Simulation summary

compound & system & theory & remark & E$_{bind}$(2 H) referenced to free atoms, positive for binding, q = +2 for both initial and final states [eV] \\
\hline
an O vacancy with added 2 H near the interface of amorphous SiO2 on amorphous InGaZnO4 (model 2) & 5.7 Å into the amorphous SiO2 from interface 1 & DFT-r2SCAN & one site in one model; the passivant doesn't stay bonded at the defect; not checked against measurements & 4.68 \\
V_O + 2 H near the a-HfO$_{2}$/a-In$_{3}$GaZn$_{2}$O$_{8}$ interface & 0.0 Å into the amorphous HfO2 from interface 2 & DFT-r2SCAN & one site in one model; includes a wider rearrangement of the stack; a lower structure may be missing; not checked against measurements & 5.02 \\